Simulation summary

compound; symmetry; case; method; remark; result
cubic GaP; F-43m; under uniaxial tension along [110], all other stress components relaxed; r²SCAN; -; "volume change at 15% tensile strain 7.3 %; volume change at 17.5% tensile strain 8.2 %; volume change at 20% tensile strain 9.1 %; volume change at 22.5% tensile strain 9.9 %; volume change at 25% tensile strain 9.9 %; volume change at 27.5% tensile strain 9.8 %"
4H-SiC; -; substitutional Zr on the Si site, polytype 4H, cubic (k) Si lattice site, charge state 0; PBEsol (partly with r2SCAN force constants) + T-matrix; "not checked against measurements; from a small supercell, whose images affect the defect strongly"; resonance frequency for phonon scattering 4.0 THz
α-quartz SiO2; P3221; F on O's site next to Sn on Si's site, charge 0, spin 1/2, about C1 symmetry, nucleus: O with 1 Si at 1.61 Å and 1 Sn at 1.96 Å, 1.96 Å from the atom with the most spin; PBEsol on HSE06 geometries; -; "isotropic part of the ¹⁷O hyperfine tensor -46.8 MHz; anisotropic ¹⁷O hyperfine coupling constant b (A∥ = a + 2b) -19.8 MHz; nuclear quadrupole coupling constant of ¹⁷O -4.40 MHz; integrated spin magnetization in the atom's Voronoi volume 0.121 electrons"
S substituting for Si at the coincidence interface of Si-terminated CoSi2(111) with bcc Ta(110); -; 1.22 nm² of interface per solute atom, supercell with 5:8 surface cells, rotation angle 24.7°, in-plane strains in Ta of 0.5% and -1.5%; GGA-PBEsol; "not checked against measurements; an idealized interface, with no sites tried inside the Ta"; min E_seg vs. substitutional solute in bulk CoSi2 (E_seg < 0: segregation favored) -0.91 eV
fluorinated β-Ga2O3(010) with 11.6 F/nm²; -; reaction Ga(OH)2* + F* → Ga vacancy + GaF(OH)2(g) at a top Ga atom (originally bonded to 3 F and 2 O), 1.37 nm² supercell; rev-vdW-DF2//r2SCAN+rVV10; "not checked against measurements; the surface is metastable, as it has a lower form"; etch product desorption energy 4.53 eV
a-TiO2 with a surface OH coverage of 4.1 per nm²; -; "reaction C4H9S* + H2 → BuSH + H* at a full inhibitor layer of butanethiol (bound by BuSH + OH* → C4H9S* + H2O; 2.7 per nm²), in-plane cell area 1.46 nm², pressure of the gas 10 Pa"; transition-state theory on ωB97M-V//r2SCAN+rVV10; "r2SCAN+rVV10 missed its lab check on layers' densities and losses; one patch of a glass that a learned potential made; the loss may only thin the layer"; "log10 of the net rate per site in s⁻¹ at 150 °C, ignoring competing reactions -11.3; log10 of the net rate per site in s⁻¹ at 250 °C, ignoring competing reactions -7.7; log10 of the net rate per site in s⁻¹ at 350 °C, ignoring competing reactions -5.5; log10 of the net rate per site in s⁻¹ at 450 °C, ignoring competing reactions -4.2"
tetragonal (P42/nmc) ZrO2 doped with 12.5 cation% Si clustered on neighboring cation sites; -; supercell of Zr28Si4O64, σ_ij = 0 for all components; r²SCAN; "not checked against measurements; the tetragonal cell is distorted, and is tetragonal only on average"; direction-averaged optical permittivity 4.86
CH3CH2CH2C adsorbed on the (110) facet of Al3Ti with Al as the terminating layer; -; -; rev-vdW-DF2; -; "minimum bond length from adsorbed-species carbon to surface aluminum 2.00 angstrom; minimum bond length from adsorbed-species carbon to surface titanium 2.08 angstrom; longest intra-adsorbate C-C bond length 1.54 angstrom"
[Ru(C3H4N2)(H2O)5]³⁺(aq) + C3H4N2(aq) ⇌ [Ru(C3H4N2)2(H2O)4]³⁺(aq) + H2O; -; ligand, in any protonation state: pyrazole; r2SCAN-D4/SMD//B3LYP-D4 with 12 explicit outer waters; "the same calculation in ωB97M-V/SMD missed its lab check; the method's mean absolute error on like measurements is 1.9 log units"; log stability constant (log₁₀ K) at 25 °C 8.9
H/Si(001)-(2×1); -; "band of the bend of SiH bonded to B and two Si (mixed with the wag of BH2 bonded to two Si; the lower in wavenumber of 2 such; one mode per cell) at the reacting site after the step BH3(g) + H* → BH2* + H2(g) (at a surface Si atom), 2.4 nm² surface cell"; GGA-PBEsol; the product may have lower forms; band position (harmonic approximation) 529 1/cm
InGaZnO4; P2/m; W on In's site, with its cations ordered, on the In site with 6 O neighbours at a mean 2.19 Å, net spin 0 μB at charge +3 and 1 μB at charge +2; HISS + one-dimensional multiphonon theory with HSE06 coupling; "near or past the s-wave limit, so it only shows fast capture; such values missed their lab check badly, and real capture can be far faster"; direct MPE electron capture cross section at room temperature (initial charge +3) 2e-13 cm²
N-terminated rock-salt TaN(111) / L12 Al3Sc(111) junction; -; bottom-to-top order, 13:4 surface-cell match, maximum strain 1.6%, 14° twist between close-packed rows of successive crystals; RPBE; "the same calculation in r2SCAN missed its lab check; an idealized interface; a lower structure may exist"; work of adhesion (WoA) at the bottom TaN/top Al3Sc interface 1.16 J m-2
corundum (Al2O3); -; pair made of substitutional N on the O site and a H interstitial defect, charge +1, spin 1/2, about C1 symmetry, nucleus: Al with 5 O at 1.78 to 1.99 Å and 1 N at 2.22 Å, 2.22 Å from the atom with the most spin; PBEsol on HSE06 geometries; the isotropic part lacks core polarization; "²⁷Al Fermi contact coupling A_iso -9.16 MHz; axial hyperfine coupling constant b of ²⁷Al with A∥ = a + 2b 2.08 MHz"
gaseous WF3Cl2⁻; -; triplet, anion of: dichlorotrifluorotungsten; r2SCAN-D4//ωB97X-D3(BJ); the singlet is spin-contaminated, so the true gap is probably about twice this; singlet energy relative to the triplet (without ZPE) 0.36 eV
electron-induced dipolar dissociation of gaseous SiF3(OAc) into F⁻ and SiF2(OAc)⁺; -; -; r2SCAN-D4//ωB97X-D3(BJ); not checked against measurements; thermochemical threshold at 0 K 10.07 eV
dangling bond of Si3≡Si• type near the Si(001)/HfSiO4 interface; -; 0.5 Å into the Si from interface 2, the lower (001) face of Si against HfSiO4, total charge 0, reaction: Si• + H2 → Si-H + H; RPBE; "one path at one site in one model; the released atom ends up bonded, not free; an end point may not be fully relaxed; the same calculation in HSE06 missed its lab check"; "IS energy referenced to the separated reactants, neutral dangling bond and gas-phase H2 0.31 eV; ΔE of reaction, isolated reactants to isolated products 1.28 eV"